Crystal  Space group  System  Theory  Remark  Result
rhombohedral AlRhF<sub>6</sub>  R-3, no. 148  -  GGA-PBEsol  -  lowest zone-centre optic mode frequency (negative when imaginary) 158.2 cm⁻¹; ⟨ε<sub>∞</sub>⟩ 2.953; n<sub>avg</sub> (long-wavelength limit, mean over directions) 1.718; Δn (n<sub>e</sub> − n<sub>o</sub>) 0.061
AuAlS2  C2/c  +1.5% biaxial strain in the (001) plane, other dimensions held  GGA-PBEsol  -  calculated band gap 0.68 eV
CsPN2  Fd-3m  -  TASK  doubtful  m<sub>h</sub>* (harmonic average over directions) 0.688 m₀
monoclinic BiSb<sub>3</sub>Se<sub>6</sub>  Pm, no. 6  -  r2SCAN+D3(BJ)  -  lowest zone-centre optic mode frequency (negative when imaginary) 42.26 cm⁻¹
orthorhombic Ca<sub>2</sub>Pd<sub>2</sub>Ag  Immm, no. 71  -  optB88-vdW  -  DOS within ~0.2 eV of E<sub>F</sub> 0.325 states/eV per atom
delafossite CuCoO<sub>2</sub>  R-3m, no. 166  -  r²SCAN  -  calculated band gap 1.01 eV
rhombohedral Mg<sub>2</sub>Zn<sub>5</sub>O<sub>7</sub>  R3m, no. 160  -  HSE  -  calculated smallest valence-to-conduction band gap at the same k-point 2.792 eV
trigonal RbMgSbCl<sub>6</sub>  P312, no. 149  -  PET-OMat-S (machine-learned potential)  -  bulk elastic modulus 14 GPa